Ni2SiAs (Pbca, #61)
functional: r2SCAN
elastic constant (C44): 66.0 GPa
elastic constant (C55): 110 GPa
elastic constant (C66): 70.0 GPa

AsS5F (P1)
functional: r2SCAN+rVV10
elastic constant (C45): -1.6 GPa
elastic constant (C46): -2.1 GPa
elastic constant (C56): 1.7 GPa

InBa2TeO6 (Fm-3m, #225)
functional: r2SCAN
elastic constant (C11): 246 GPa
elastic constant (C12): 82.5 GPa
elastic constant (C44): 74.8 GPa

Mo3RbSe3 (P63/m, #176)
functional: r2SCAN
elastic constant (C11): 35.4 GPa
elastic constant (C12): 16.7 GPa
elastic constant (C13): 10.9 GPa
elastic constant (C33): 227 GPa
elastic constant (C44): 14.0 GPa